Calculated properties

antimony cluster containing 5 atoms, supported on platinum(111), lowest-energy structure found, unreacted with the surface | DFT (PBEsol) (remark: the same calculation in r2SCAN+rVV10 missed its lab check; a larger cell may hold a lower, longer shape) | island binding energy per atom with respect to well-separated adatoms (> 0 if bound): -0.43 eV | adatom detachment energy (one atom, final state an isolated adatom): -0.63 eV | cohesive energy per atom of the adsorbed cluster, including its bonding to the surface, vs. free atoms (positive = bound): 4.71 eV | energy to split into supported clusters of 3 and 2 atoms: -0.83 eV
zinc cluster containing 5 atoms, supported on molybdenum(110), lowest-energy structure found, unreacted with the surface | r2SCAN+rVV10 (remark: this method missed its lab check) | island binding energy per atom with respect to well-separated adatoms (> 0 if bound): 0.24 eV | adatom detachment energy (one atom, final state an isolated adatom): 0.40 eV | energy per atom above the bulk-metal reference: -0.47 eV | cohesive energy per atom of the adsorbed cluster, including its bonding to the surface, vs. free atoms (positive = bound): 2.15 eV | energy to split into supported clusters of 3 and 2 atoms: 0.48 eV
Co_4 on Si(111) terminated with 1 ML CH3, counted as one CH3 per top Si atom, lowest-energy structure found, unreacted with the surface | r2SCAN+rVV10 (remark: this method missed its lab check; may include a change of the surface itself; an atom lies within the surface; the lowest form lies wholly beneath the top layer; its magnetic state differs between methods; the flat form isn't level) | island binding energy per atom with respect to well-separated adatoms (> 0 if bound): 0.54 eV | adatom detachment energy (one atom, final state an isolated adatom): 1.03 eV | cohesive energy per atom of the adsorbed cluster, including its bonding to the surface, vs. free atoms (positive = bound): 3.81 eV | energy to split into supported clusters of 2 and 2 atoms: 1.45 eV
supported W5 cluster on low-cristobalite SiO2(101) covered with OSiMe3 at 2.4 groups/nm² and OH at 2.4 groups/nm², lowest-energy structure found, unreacted with the surface | rev-vdW-DF2 (remark: the same calculation in r2SCAN+rVV10 missed its lab check; may include a change of the surface itself; an atom lies within the surface; rests on an intact structure that is metastable against reacting with the surface; a lower structure may have been missed) | island binding energy per atom with respect to well-separated adatoms (> 0 if bound): 4.48 eV | adatom detachment energy (one atom, final state an isolated adatom): 6.17 eV | energy per atom above the bulk-metal reference: 3.77 eV | cohesive energy per atom of the adsorbed cluster, including its bonding to the surface, vs. free atoms (positive = bound): 4.97 eV | energy to split into supported clusters of 3 and 2 atoms: 6.29 eV